Computed values

A two-dimensional crystal of ScSe4Te (C2/m, no. 12) (2 layers thick) was studied in HSE12s+SOC, where its computed energy band gap equals 0.0 eV.
Within HSE03+SOC, Al3AsGaN3 (P3m1, no. 156) is found to have a density of states N(E) averaged over approximately E_F ± 0.2 eV of 0.056 states/eV per atom.
ClCuI (C2/m, no. 12) was studied in r2SCAN+rVV10, where its density of states N(E) averaged over approximately E_F ± 0.2 eV equals 0.479 states/eV per atom.
Within DFT (PBEsol), BaH4S2Sr3 (Cm, no. 8) is found to have a hole eff. mass (directional harmonic avg.) of 0.562 mₑ, a G_VRH of 25.54 GPa, a modulus of elasticity (Hill average) of 63.81 GPa, a highest Γ-point phonon frequency of the simulation cell of 856.9 cm^-1, a mixing enthalpy with respect to P-3m1 Ba2SH2 and P-3m1 Sr2SH2 of 10.10 meV/atom and a Poisson's ratio ν_H in the Hill approximation of 0.249.
Br4CdMn (R-3m, no. 166) was studied in BEEF-vdW, where its largest on-site spin moment equals 4.488 Bohr magnetons.
A (1 0 0)-oriented surface of CrV5 (Cmmm, no. 65) (slab thickness = 4.1 Å) was studied in r2SCAN meta-GGA, where its workfunction equals 4.5 eV.
Ca substituting for Ti in ZrTiTe4 (P2/m) (1 in 4) was studied in MS-B86bl (remark: doubtful: it includes the strain energy of another functional's geometry), where its energy of substitution equals 0.0 eV.
Within MS-B86bl, a (0 1 0)-oriented surface of CdPb2Se2Te (Immm, no. 71) (slab thickness = 12.1 Å) is found to have an E_vac − E_CBM of 3.9 eV.